Within r²SCAN + spin-orbit coupling, the Ti-Co-Zn compound Ti5CoZn4 (space group P4/mmm, #123) is found to have a magnetic anisotropy energy density of -0.11 MJ/m³.

Recoil-free γ-ray resonance absorption by gold-197 in lithium tetrafluoroaurate (LiAuF4) (space group C2/c, #15) was studied in DFT (r2SCAN), where its QS(Au) equals -2.39 mm/s, its EFG V_zz (Au) equals -22.3 ×10²¹ V/m² and its EFG asymmetry parameter η at the Au site equals 0.22.

Within r²SCAN + spin-orbit coupling, Fe4Ni15Ge (iron nickel germanide) (space group P4/mmm, #123) is found to have a magnetic anisotropy energy density of -0.052 MJ/m³ and a magnetocrystalline anisotropy energy of -0.0039 meV per magnetic atom.

Y3Ir (space group Pnma) was studied in DFT (r2SCAN), where its EFG V_zz (Ir) equals 22.4 ×10²¹ V/m², its EFG asymmetry parameter η at the Ir site equals 0.42, its Ir NQCC (absolute value) equals 443 MHz and its position of the highest-frequency peak in the iridium NQR spectrum equals 228 MHz.

Within r²SCAN+rVV10, Ba4 P1 S2 (space group Cmcm, #63) is found to have a heat of formation of -1.8 eV atom⁻¹.

AlInAs2(001) [zincblende (100)]/MgGeAs2(001) was studied in r²SCAN+rVV10 (remark: not checked against measurements), where its barrier height for holes going from AlInAs2 to MgGeAs2 equals 0.00 eV and its barrier height for electrons going from MgGeAs2 to AlInAs2 equals -0.09 eV.

the Sc-Mn-Rh compound Sc5MnRh6 (space group Immm, #71) was studied in r²SCAN + spin-orbit coupling, where its magnetic anisotropy energy density equals 0.013 MJ/m³ and its magnetocrystalline anisotropy energy equals 0.016 meV per magnetic atom.

Cr3 Ge1 Li3 O8 (space group R-3m, #166) was studied in DFT (r2SCAN), where its Curie–Weiss temperature equals -256 K.